Formula, Space group, System, Theory, Remark, Result
molybdenite (molybdenum(IV) sulfide), "P6_3/mmc, #194", "nitrogen-niobium pair (N_S–Nb_Mo), 2H polytype, at the measured lattice, charge -1, Cs symmetry, local vibrational mode: the 3rd highest of 4", HSE, -, harmonic wavenumber 532 cm-1
CH4(ads) on the mixed Sc–Si termination of ScSi(010) (unit cell edges c < a < b), -, -, detailed balance with unit sticking on optB88-vdW//rev-vdW-DF2, the same calculation in rev-vdW-DF2 missed its lab check on binding energies, log10 of the desorption rate constant in s⁻¹ (200 °C) 10.8; log10 of the desorption rate constant in s⁻¹ (300 °C) 11.2; log10 of the desorption rate constant in s⁻¹ (400 °C) 11.4
am-InGaZnO4, -, "In atom (neighbours O at 2.05, 2.06, 2.07 and 2.13 Å; nearest metal Ga at 3.17 Å; 2.19 Å from the defect) at an O vacancy (charge +2; the missing O was bonded to 3 In; nearest metals In at 2.1 Å, In at 2.2 Å, In at 2.4 Å, Ga at 3.2 Å and In at 3.3 Å)", LAK ΔSCF on r2SCAN geometries, "not checked against measurements; a learned potential made the glass; without the cell's charged background, about 0.2 eV higher per unit of positive charge", core-level In 3d binding-energy shift (relative to its element's mean in the defect-free film) 0.67 eV
F-terminated α-Al2O3(0001) (15.3 F/nm²), -, "ligand transfer F* + Ga(NMe2)3 → NMe2* + GaF(NMe2)2, which hands NMe2 to a top Al atom (originally bonded to 3 O and 3 F), 1.37 nm² surface cell", r2SCAN+rVV10, a surface atom is also pulled from its site; the product has a lower form, zero-point correction to the reaction energy (from the separated reactants to the separated products) -0.03 eV
HfSiO4, I41/amd, "Al on Si's site next to F on O's site, charge 0, Cs symmetry", RPBE at r2SCAN's lattice, -, mean distance from Al to 3 O neighbours (for the defect's Al) 1.700 Å; bond length F-Al (at the defect) 1.765 Å
wurtzite aluminum nitride, "P6_3mc, #186", "titanium-yttrium pair (Ti_Al–Y_Al), charge 0, spin 1/2, about Cs symmetry, nucleus: Al with 4 N at 1.88 to 1.92 Å, 2.99 Å from the atom with the most spin", DD-PBE0 on HSE06 geometries, -, quadrupole coupling eQVzz/h of ²⁷Al 2.74 MHz; net spin on the atom (in its Voronoi cell) 0.008 electrons
reaction RhCp(CO)2* + O* → RhCp(CO)* + CO2* on Rh(100), -, -, RPBE//rev-vdW-DF2, "this method puts whole depositions too far uphill; an adsorbate's ring lies on the surface, and has nearly left its metal; a ligand is bound by another atom than usual", reaction energy (each species adsorbed separately) 0.41 eV
monoclinic HfO2, P21/c, "W on Hf's site next to a vacancy of O, on the O site with 3 Hf neighbours at a mean 2.08 Å, net spin 3 μB at charge -1 and 2 μB at charge -2", HISS, the spin is unsure, mass-weighted displacement ΔQ between the charge states (-1/-2) 3.16 amu^½ Å; largest displacement of an atom between the charge states (-1/-2) 0.19 Å
α-SnO, P4/nmm, "In on Sn's site next to Y on Sn's site, charge 0, atom: Y with 4 O at 2.21 to 2.22 Å, part of the defect", HSE06 ΔSCF on r2SCAN geometries, "such values missed their lab check, which had only other elements", core-level Y 3d binding-energy shift (relative to Y on Sn's site at charge +1) -0.32 eV
nitrided SiO2 on the polar faces of 4H-SiC, -, "Si atom (bonded to 2 O at 1.57 to 1.61 Å, 1 H at 1.67 Å and 1 N at 1.68 Å; bonded to the added H; 1.5 Å into the amorphous SiO2 from the interface at the Si face (0001) of 4H-SiC) at an O vacancy with added H (charge +1; 0.8 Å into the amorphous SiO2 from the interface at the Si face (0001) of 4H-SiC) in a stack", HSE06 ΔSCF, atoms' shifts narrowly missed their lab check; one small model of the interface; a lower structure may be missing; the frozen core made Si's shifts 12% too large in test molecules; includes this model's interface dipole, core-level Si 2p binding-energy shift (relative to the mean line inside the 4H-SiC without the defect) 2.79 eV
"hydroxylated α-cristobalite SiO2(101) (single silanols, 4.9 OH/nm²)", -, "band of the symmetric Si-C stretch of CH3 bonded to Si (mixed with the symmetric Si-O stretch of O bonded to two Si; one mode per cell) at the reacting site before the step O-SiMe3* + [AlMe2(OiPr)]2 → O-Al2Me3(OiPr)2* + SiMe4 (earlier: SiMe3(NMe2) binds at O-H and loses NMe2 as HNMe2), cell area 1.6 nm²", rev-vdW-DF2, -, mean length of the stretching bonds 1.871 Å
(100)-oriented HfF4 surface, -, "reaction Hf* + 4 F* + 2 Htfac(g) → Hf vacancy + HfF2(tfac)2(g) + 2 HF(g) (tfac = trifluoroacetylacetonate) at a top Hf atom (originally bonded to 6 F), 1.52 nm² surface cell", rev-vdW-DF2//r2SCAN+rVV10, r2SCAN+rVV10 missed its lab check on which materials etch, overall reaction energy per atom removed 2.38 eV
monoclinic ZrO2, P21/c, "Ca on Zr's site next to interstitial H, charge 0, spin 1/2, about C1 symmetry, nucleus: H with 1 O at 0.98 Å, 1 Ca at 2.21 Å and 1 Zr at 2.45 Å, part of the defect, 3.01 Å from the atom with the most spin", DD-PBE0 on HSE06 geometries, this charge is never the stable one, isotropic ¹H hyperfine coupling a -0.50 MHz; axial ¹H hyperfine coupling b (A∥ = a + 2b) 2.10 MHz; net spin on the atom (in its Voronoi cell) 0.000 electrons
adsorbate-free W(100), -, "one impact of a neutral 25 eV He atom, 0° off-normal, 0 K slab, initial line of flight 1.45 Å from W in the top layer and 1.35 Å from W at z = 1.5 Å, depth z positive into the slab from the outermost host atom", r2SCAN molecular dynamics, "the total energy wasn't well conserved; one trajectory, not a mean", gain in potential energy (at 409.5 fs) 13.94 eV
the second transition state in the aqueous cleavage of the Si-H bond of SiH2(GeH3)-H (a cluster model of SiGe) by F⁻ with NH4⁺, -, "3 further explicit waters, etchant at 1 mol/L, its parts already together, associative path; at this point: Si-H breaks and H transfer", ωB97M-V/SMD//B3LYP-D4, -, Si-H Wiberg bond order (bond to the leaving group) 0.27; intrinsic atomic orbital charge on the central Si 0.81 e; intrinsic atomic orbital charge on the leaving H -0.23 e
an N dangling bond (backed by three Ga) near the interface of Si3N4 on GaN(1-100), -, "0.8 Å into the GaN from interface 1, Fermi level at the VBM of GaN, against H2 molecules", HISS, one site in one model; not checked against measurements, formation energy from the H-passivated site (charge +1) 1.30 eV; formation energy from the H-passivated site (charge -1) 4.60 eV
Mo(CH2CHCH2)4 + N2H4 → Mo(CH2CHCH2)3(NH2NH) + CH3CHCH2 (gas-phase protonolysis), -, -, ωB97X-D3(BJ), -, Mo-N distance (new bond in the first product) 2.11 Å; Mo-N Mayer bond order (new bond in the first product) 1.46; Hirshfeld charge on the Mo in the first product 0.50 e; H-C distance (new bond in the second product) 1.10 Å; H-C Mayer bond order (new bond in the second product) 0.96
bare ruthenium (0001) substrate, -, "loss peak (mostly the antisymmetric deformation of CH3 bonded to N) in the infrared difference spectrum (after less before, reacting groups only, field normal to the surface, 20 cm-1 line width) of the step NMe2* → MeN=CH2* + H* (earlier: NMe2 is adsorbed alone), cell area 1.0 nm²", r2SCAN+rVV10, such values missed their lab check in r2SCAN+rVV10; the product may have lower forms, harmonic wavenumber 1491 cm-1
amorphous InGaZnO_x (In/Ga/Zn molar ratio 2/1/3), -, "In atom (with a share of the trapped electrons; neighbours O at 2.09, 2.12, 2.27 and 2.54 Å; nearest metal Zn at 2.54 Å; 5.04 Å from the defect) at interstitial H (charge -1; as a hydroxyl; nearest metals Zn at 2.3 Å, Zn at 2.4 Å, Zn at 2.5 Å, Zn at 2.6 Å and In at 2.8 Å)", r2SCAN ΔSCF, "not checked against measurements; a learned potential made the glass; metals trap two of the electrons, and in HSE06 such forms are almost never as stable as charge +1; includes a lasting rearrangement of the glass; without the cell's charged background, about 0.2 eV higher per unit of positive charge", core-level In 3d binding-energy shift (relative to its element's mean in the defect-free film) -0.49 eV
bare molybdenum (110) substrate, -, "band of the antisymmetric C-H stretch of CH3 bonded to N (2 modes per cell) at the reacting site before the step NMe2* + H* → HNMe2 (earlier: HNMe2 dissociates at a bond to H), cell area 1.1 nm²", GGA-PBEsol, such values missed their lab check in r2SCAN+rVV10, harmonic wavenumber (intensity-weighted mean) 2964 cm-1
polar orthorhombic (Pca21) ZrO2 with Y on 9.38% of the cation sites and V on 9.38% of the cation sites, -, "stress-free, one quasi-random Zr26Y3V3O64 cell, uniform polarization reversal with oxygen crossing the cation planes, through Pbcm", r²SCAN, the same calculation in r2SCAN+rVV10 missed its lab check; the polar phase is strongly distorted; real films switch at far lower fields, intrinsic coercive field from the path's steepest slope (forward) 14.0 MV/cm; intrinsic coercive field from the path's steepest slope (backward) 10.0 MV/cm
reaction Co(iPr-amd)2(g) + 24 H2O(g) → Co(s) + 12 CO2(g) + 4 HCN(g) + 39 H2(g), -, "iPr-amd: N,N'-diisopropylacetamidinate", RPBE//rev-vdW-DF2, "this method missed its lab check, putting depositions too far uphill", electronic reaction energy 18.59 eV; reaction free energy with each gas at 1 bar (200 °C) -5.92 eV; reaction free energy with each gas at 1 bar (300 °C) -9.46 eV; reaction free energy with each gas at 1 bar (400 °C) -13.10 eV
m-HfO2(-111) fluorinated to 18.3 F per nm², -, "reaction Hf(CH3CN)2* + 4 F* → Hf vacancy + HfF4(CH3CN)2(g) at a top Hf atom (originally bonded to 6 F; already out on the surface, 6.3 Å from its lattice site), reconstructed surface, 1.31 nm² cell", r2SCAN+rVV10, "not checked against measurements; the surface has many rebuilt forms, and lower ones may exist; the surface is metastable, as it has a lower form", desorption energy of the etch product 4.18 eV
a shorted capacitor of polar (Pca21) Hf0.5Zr0.5O2 (001) between O-ended RuO2(100) electrodes, -, "10 cation planes thick, ordered alloy, rutile RuO2 strained to fit the film, abrupt single-domain model, polarization counted from cubic fluorite", LDA on r2SCAN+rVV10 geometries, not checked against measurements; sensitive to spin, out-of-plane electric field in the film (negative if it opposes the polarization) -6.5 MV/cm
bare Ir(111), -, "band of the bend of CH bonded to two C and Ir (mixed with the C-C stretch of CH bonded to two C and Ir; bend of CH bonded to two C and Pt; the 4th highest in wavenumber of 6 such; one mode per cell) at the reacting site after the step Pt(MeCp)Me3 → Pt(MeCp)Me2* + Me*, 1.0 nm² cell", rev-vdW-DF2, "such values missed their lab check in r2SCAN+rVV10; other bonds also changed, which the equation doesn't show; the product may have lower forms", harmonic wavenumber 920 cm-1
one Ni atom dissolved in the fluorosilicate dielectric (SiOF) with 7% F, -, "q = -1 e, Fermi level in mid-gap, arithmetic mean over the global-minimum sites of the cells", r²SCAN, not checked against measurements; the glass is a bond-switching model, solution energy (against bulk Ni) 4.77 eV; solution energy (against a free Ni atom) 0.18 eV
β-silicon nitride, "P6_3/m, #176", "rhodium replacing silicon (Rh_Si), charge -2, spin 3/2, about Cs symmetry, nucleus: N with 3 Si at 1.74 to 1.76 Å, 2.95 Å from the atom with the most spin", HSE, -, principal ¹⁴N hyperfine value (smallest in size) 2.71 MHz; principal ¹⁴N hyperfine value (middle in size) 2.77 MHz; principal ¹⁴N hyperfine value (largest in size) 5.09 MHz; core-polarization part of the isotropic ¹⁴N hyperfine coupling -0.59 MHz
isolated Pt atom adsorbed at the B-type ledge of Pd(111) (triangular microfacet geometry), -, -, transition-state theory on r2SCAN+rVV10 with PBEsol's prefactor, "this method missed its lab check on barriers; the adatom is metastable, as it's lower once it enters or rearranges the surface; the slab's magnetism may be an artefact; only a scale, as the barrier is under 3 kT", rate per path of hopping on the terrace (400 °C) 9.1e+10 s⁻¹
wurtzite GaN, P63mc, "Li on Ga's site, charge -2, C3v symmetry, local vibrational mode: the 5th highest of 7, mostly of atoms other than the defect's Li, in a phonon gap", r²SCAN, "its lab check passed, but had no case like this", harmonic wavenumber 500 cm-1; harmonic wavenumber (⁶Li in place of ⁷Li at the defect's Li) 500 cm-1; harmonic wavenumber (¹⁵N in place of ¹⁴N at an N 2.03 Å from the defect's Li) 492 cm-1
the aqueous reaction S(O)2(OH)(OOH) + GeH(SiH3)3 → H2SO4 + Ge(OH)(SiH3)3, -, "undissociated molecules at 1 mol/L in pure water, no explicit solvent", r2SCAN-D4/SMD//B3LYP-D4, checked against only a few measurements, Gibbs energy of reaction at 25 °C -351.6 kJ/mol
added Y atom in a-TiO2, -, "defect charge +3, ensemble average over cells", HSE06 on r2SCAN geometries, not checked against measurements; a learned potential made the glass; a lower path may be missing, barrier to migrate 10 Å from its lowest site 3.34 eV
oxidation of the Si–Ge bond in SiH(GeH3)2-GeH3 (a cluster model of SiGe) by aqueous H2O2 in the presence of F⁻, -, "stepwise oxidation mechanism, with 3 additional explicit waters, etchant as a preformed complex at 1 M", ωB97M-V/SMD//B3LYP-D4, this method missed its lab check; the change with temperature is unreliable; ωB97M-V's barriers for Ge and SiGe are far above those from measured etch rates, "Gibbs energy barrier at 80 °C (largest rise from the reactants or any minimum reached first) 119.6 kJ/mol; log10 of the Eyring rate per bond in s⁻¹ (80 °C, 1 mol/L of preassociated etchant) -4.8"